Rh growth on Rh(111) by thermal ALD with cyclopentadienylrhodium dicarbonyl followed by HI and then H$_2$, doses: 10 Pa for 2 s then 100 Pa for 10 s then 100 Pa for 10 s, with 5 s purges by a mean-field microkinetic model on RPBE//rev-vdW-DF2 (worse than guessing on published processes) (remark: this model missed its lab check; the model has no sink for the precursor's carbon, so any that stays limits growth; no sign that the precursor is stable; near this end, may be a numerical spike; near this end, a gap in growth may be false, as a full layer can jam in the model) -> T$_{max}$ of the ALD window (temperature scan from 50 to 400 °C) 75 °C
W native oxide, modeled as a-WO$_3$ with 4.1 OH/nm², RuO4 adsorbed, lateral cell area: 1.46 nm² by HSE06-D3(BJ)//r²SCAN+rVV10 (remark: not checked against measurements; one patch of a glass that a learned potential made) -> adsorption energy for molecular (undissociated) adsorption, negative if favourable -0.58 eV
wurtzite GaN with Sc on 50% of the cation sites, (0001) film at +2% biaxial strain, one quasi-random Ga24Sc24N48 cell, single domain by r²SCAN+rVV10 (remark: this method missed its lab check) -> d33,f (clamped film, out-of-plane) 29.92 pm/V
ordered Hf$_{0.5}$Zr$_{0.5}$O$_2$ (Pc), hafnium-site titanium ($\mathrm{Ti_{Hf}}$), polar orthorhombic phase, Hf and Zr in alternate (001) planes, charge -2, spin 1, about C1 symmetry, nucleus: Ti with 7 O at 2.15 to 2.41 Å, part of the defect and with the most spin by DD-PBE0 on HSE06 geometries -> net spin within the atom's Voronoi cell 1.609 electrons
F at the Rh(111)/N-terminated wurtzite AlN(000-1) coincidence interface, most favorable segregation site, 1 solute per 0.75 nm², supercell with 4:3 surface cells, rotation angle 30°, in-plane strains in AlN of -0.1% and -0.1% by r2SCAN (remark: an idealized interface, with no sites tried inside the AlN) -> minimum F-Al distance from the solute 1.95 Å, minimum F-Rh distance from the solute 2.25 Å, minimum F-N distance from the solute 2.52 Å, net atomic charge of the F solute (Bader) -0.79 e, Voronoi cell volume of the F solute 12.6 Å3
beta-trisilicon tetranitride, antisite silicon on the nitrogen sublattice ($\mathrm{Si_{N}}$), q = 0, S = 1/2, 3-fold coordinated N site with a mean Si–N distance of 1.73 Å, approximate C_3h symmetry by r²SCAN on HSE06 geometries (remark: this charge is never the stable one) -> total spin population on the N atoms 0.33 electrons, total spin population on the Si atoms 0.67 electrons
F-covered Pt(111) (0.9 F atoms per nm² on the terrace), etch step *PtF2 + *F → PtF3(g) (the Pt is an adatom, and takes F from the terrace), lateral cell area of 1.07 nm² by transition-state theory on rev-vdW-DF2//r²SCAN+rVV10 (remark: not checked against measurements; its electronic state is in doubt; the products lie above the transition state) -> decimal logarithm of the rate constant for surmounting the barrier (s⁻¹) at T = 25 °C 2.5, decimal logarithm of the rate constant for surmounting the barrier (s⁻¹) at T = 250 °C 6.9, decimal logarithm of the rate constant for surmounting the barrier (s⁻¹) at T = 600 °C 9.2
Rh_Ta in a-Cu$_{50}$Ta$_{50}$, mean across local environments, one per site by RPBE on r²SCAN geometries (remark: the same calculation in r2SCAN missed its lab check; a learned potential made the glass; only 2 sites gave a value; sites were chosen for an easy hop of the host's atom) -> ΔQ relative to Ta self-diffusion (ΔE$_m$ − E$_b$, vacancy mechanism, E$_b$ > 0 for attraction) 0.69 eV
the aqueous cleavage of the Hf-O bond of Hf(OH)3-OHf(OH)3 (a cluster model of HfO2) by HF2⁻, 3 further explicit waters, etchant at 1 mol/L, a path on which the metal first binds the new group by PBE0-D3(BJ)/SMD//B3LYP-D4 (remark: this method missed its lab check; the metal has fewer neighbors than in many solids, so may react far more easily than its film; the metal may hold too few waters; ωB97M-V's barriers on metals are below measured ones; forms with a further bridge, which can be much lower, were left out) -> ΔG‡(25 °C, largest rise from reactants or any earlier minimum) 43.3 kJ/mol, per-bond log10 TST rate (rate in s⁻¹) for 1 M etchant at T = 25 °C 5.2
interfacial Si dangling bond (O₂Si back-bonds) at the Si(110)/SiO$_2$ interface, 1.4 Å into the amorphous SiO2 from interface 1, total charge 0, reaction: Si• + NH3 → Si-NH2 + H by HSE06 (remark: one path at one site in one model; the released atom ends up bonded, not free; an end point may not be fully relaxed; more than one step, with one saddle converged; the path dips below its end; not checked against measurements) -> backward barrier 0.67 eV
clean GaAs(001)-β2(2×4), reaction 2 As (top layer) → As2(g) + a dimer vacancy (desorption of a group V dimer) at the two atoms of one dimer (bare As and bare As), top-layer dimer, 2.55 nm² cell by RPBE//r²SCAN+rVV10 (remark: not checked against measurements; for the first to leave a perfect terrace) -> net reaction energy to the desorbed, separated products 2.42 eV
gaseous Co(SiH3)(CO), name: carbonyl(silyl)cobalt by ωB97M-V//ωB97X-D3(BJ) -> ground-state spin multiplicity (2S + 1) 3
aqueous conversion of [ZrCl(OH)2(H2O)3]⁺ (distorted octahedral, singlet) to [ZrCl(OH)2(H2O)5]⁺ (dodecahedral, singlet), balanced with H2O(l) by r²SCAN-D4/SMD//B3LYP-D4 with no outer waters (remark: not checked against measurements) -> standard ΔG at 25 °C 25.4 kJ/mol
P42/nmc HfO$_2$ containing 6.25 cation% W and compensating cation vacancies on 3.12% of the cation sites, fully relaxed, single Hf$_{29}$W$_2$O$_{64}$ SQS by LDA (remark: the same calculation in r2SCAN+rVV10 missed its lab check; the tetragonal cell is distorted, and is tetragonal only on average; the cell is held, and may deform if free) -> average clamped static dielectric constant 31.9, lowest eigenvalue of the clamped static dielectric tensor 21.4, ε$_2$^S (static, ε$_1$^S ≤ ε$_2$^S ≤ ε$_3$^S, principal values) 30.1, largest principal static ε$_r$ at constant strain 44.1
α-quartz silicon dioxide (P3$_2$21), silicon-site gallium adjacent to oxygen-site sulfur ($\mathrm{Ga_{Si}}$–$\mathrm{S_{O}}$), charge -1, atom: O with 1 Si at 1.58 Å and 1 Ga at 1.82 Å, 1.8 Å from the defect by r2SCAN -> ground-state Bader charge of O -1.50 e, change in O Bader charge relative to the perfect crystal 0.13 e
monoclinic hafnium dioxide (P2$_1$/c), hafnium-site ruthenium ($\mathrm{Ru_{Hf}}$), charge 0, spin 1, about C1 symmetry, nucleus: O with 1 Ru at 2.11 Å and 3 Hf at 2.15 to 2.27 Å, 2.11 Å from the atom with the most spin by HSE06 -> ¹⁷O HFC principal value A$_{ii}$ (lowest in magnitude) -1.64 MHz, ¹⁷O A-tensor eigenvalue of intermediate magnitude -7.06 MHz, largest-magnitude principal value of the ¹⁷O hyperfine tensor -10.7 MHz, core contribution to the ¹⁷O Fermi contact term 2.55 MHz
Ge–Ge oxidation in GeH$_2$(OH)–GeH$_3$ (Ge cluster model) by CH3CO3H(aq), 3 extra explicit H2O, [etchant] = 1 M, multistep oxidation pathway by ωB97M-V/SMD//B3LYP-D4 (remark: this method missed its lab check) -> Gibbs free energy of association of the separated reactants into the reactant complex at 25 °C 20.5 kJ/mol, ΔG‡(TS1) relative to separated reactants (Ge–O formation + 4 H transfers, 25 °C) 79.1 kJ/mol, ΔG(INT) vs. separated reactants (adduct, 25 °C) 17.1 kJ/mol, ΔG(separated reactants → product complex) at 25 °C -359.6 kJ/mol
gaseous Mn(O2CH)2, name: bis(formato)manganese by PBE0-D3(BJ)//ωB97X-D3(BJ) (remark: not checked against measurements) -> first vertical ionization energy 10.14 eV, ionization energy (adiabatic) 8.72 eV
the gas-phase dissociative ionization e⁻ + MnMe(CO) → MnMe + CO⁺ + 2 e⁻ by ωB97M-V//ωB97X-D3(BJ) (remark: not checked against measurements; unsure, as CCSD(T) disagrees; a structure keeps a stray imaginary mode; a ground state's spin is unsure) -> E$_{th}$ (thermochemical, 0 K) 14.96 eV
perovskite-type SrHfO$_3$ in which calcium replaces 4 of the strontium atoms in 8 formula units, one quasi-random cell, stress-free, space group Pm by r²SCAN+rVV10 (remark: not checked against measurements) -> calculated bandgap energy 4.9 eV
melt-quenched amorphous InGaZnO$_4$ (quench rate 270 K/ps), O atom (bonded to 2 In and 2 Zn; to 1 In and 2 Zn without the defect; 1.89 Å from the defect) at an O vacancy (charge 0; the missing O was bonded to 1 In, 1 Ga and 2 Zn; nearest metals Zn at 1.7 Å, Zn at 1.7 Å, Ga at 1.7 Å, In at 2.4 Å and In at 3.4 Å) by LAK on r²SCAN geometries (remark: such values missed their lab check; a learned potential made the glass; includes a lasting rearrangement of the glass) -> electric quadrupole coupling constant C_Q of the O-17 nucleus -1.90 MHz
H/Si(100)-(2×1) (1 ML, one H per dimer atom), surface Si atom (bonded to H and 2 Si, and to O of the adsorbate; 0.1 Å above the adsorbate-free surface's top heavy atom) beside reacted acetic acid (inserted into a surface Si-Si bond), adsorption density 0.85 nm⁻² by HSE06 ΔSCF on r²SCAN+rVV10 geometries (remark: other products may be lower) -> BE(Si 2p3/2) relative to E$_{vac}$ of the surface prior to adsorption (single-line experimental calibration) 105.05 eV, Si 2p3/2 binding energy shift relative to the substrate peak 1.13 eV
single Al atom inserted into an organosilicate glass network (SiCOH) with a 2:3 ratio of methyl groups to Si atoms, q = +1, E$_F$ = E$_g$/2 above the VBM, average of the lowest-energy sites of all cells by DD-PBE0 on r²SCAN geometries (remark: not checked against measurements; the glass is a bond-switching model) -> dissolution energy with respect to a free Al atom -3.21 eV
CH$_3$CCHCCH$_2$ adsorbate on the Al/Ir-terminated IrAl(110) facet by r²SCAN+rVV10//rev-vdW-DF2 (remark: the same calculation in rev-vdW-DF2 missed its lab check) -> ΔE$_f$ [CH$_4$(g)/H$_2$(g) reference] 5.21 eV
cubic aluminium phosphide, phosphorus-site silicon ($\mathrm{Si_{P}}$), under the most favourable growth conditions for the dopant, Δμ_Si = 0 eV and Δμ_P = -1.49 eV relative to the elemental phases by r²SCAN with HSE06 band edges + a polaron self-interaction correction (remark: not checked against measurements) -> E$_f$(q = 0, E$_F$ = E$_{VBM}$) 1.55 eV
loss of iodine to the surface, cyclo[CH(SiI$_3$)CHCHCHCH]* → cyclo[CH(SiI$_2$)CHCHCHCH]* + I*, on Ru/Si-terminated CsCl-type RuSi(110) by r²SCAN+rVV10//rev-vdW-DF2 (remark: the same calculation in rev-vdW-DF2 missed its lab check) -> energy barrier for the surface reaction from the adsorbed initial state 0.22 eV, energy of the activated complex relative to the reactant in the gas phase -1.49 eV
gas-phase abstraction from SiH$_3$N(CH$_3$)$_2$ by atomic chlorine to form SiH$_3$N(CH$_2$)(CH$_3$) and HCl by ωB97X-D3(BJ) -> molar reaction entropy Δ$_r$S at T = 298 K and p = 1 bar 33.5 J/(mol K), change in zero-point energy on reaction -18.7 kJ/mol
zinc(II) selenide (ZnSe) (F-43m), antiphase domain boundary on (112), laterally translated relative to the ideal structure, mean value for the two inequivalent boundaries by PBEsol on r²SCAN geometries (remark: not checked against measurements; the two boundaries charge each other, so it depends on their spacing) -> fault energy per unit area 1785 mJ/m²
amorphous SiOₓ with x = 1.75 (modelled as Si40O70), reaction Si-O + H2O → Si-OH + H-O of one molecule with one Si-O bond, at one 1.62 Å bond picked as typical, with the attacked Si bonded to 4 O, and the leaving O to 2 Si at an angle of 125° to the bond by r²SCAN on r²SCAN+rVV10 geometries (remark: not checked against measurements; the glass is a bond-switching model) -> ΔE(free molecule + empty glass → pre-reaction complex) -0.31 eV
bare (0001) face of ruthenium, reaction Ru(chd)(CO)3 → Ru(chd)(CO)2* + CO* (Ru(chd)(CO)3 = tricarbonyl(1,3-cyclohexadiene)ruthenium) at a full inhibitor layer of trimethoxy(propyl)silane (bound by Si(nPr)(OMe)3 → SiC6H15O3* + ½ H2; 1.9 per nm²), 1.57 nm² periodic slab, gas held at 10 Pa by transition-state theory on r²SCAN+rVV10 (remark: not checked against measurements; from a constrained structure, not a true saddle; the inhibitors move aside, over an unknown barrier; the rate leaves out the wait in a deeper state, so may be far too fast; the top may be a constrained point on the way into the layer; with estimated vibrations) -> activation energy for reaction out of the adsorbed state from the Arrhenius equation at 250 °C 1.32 eV, log10 of the frequency factor for reaction of the adsorbed molecule in s⁻¹ at 250 °C 12.1, log10 of the rate constant from the adsorbed state in s⁻¹ at 250 °C -0.6, log10(k$_{rev}$/s⁻¹) at 250 °C -17.7, log10 of the reaction probability at 250 °C -13.0
cubic boron monoarsenide (F-43m), migration of the lithium interstitial, path: the lowest for long-range travel, charge +1 by HSE06 (remark: not checked against measurements) -> lowest principal component of the activation elastic dipole tensor, transition state minus the orientation average of the ground state (positive if the crystal expands) -2.2 eV, intermediate principal component of the activation elastic dipole, saddle point minus orientation-averaged ground state (positive if it expands the crystal) 4.7 eV, maximum eigenvalue of the elastic dipole difference P$_{saddle}$ − ⟨P$_{gs}$⟩, with ⟨ ⟩ the average over orientations (positive = expansive) 4.7 eV
an intermediate of the gas-phase protolysis NbBr5 + N2H4 → Nb(NH2NH)Br4 + HBr, singlet, whose only reacting bonds are the old H-N and the new Nb-N by PW6B95-D3(BJ)//ωB97X-D3(BJ) (remark: not checked against measurements) -> relative enthalpy ΔH at 298 K (isolated reactants taken as zero) -35.5 kJ/mol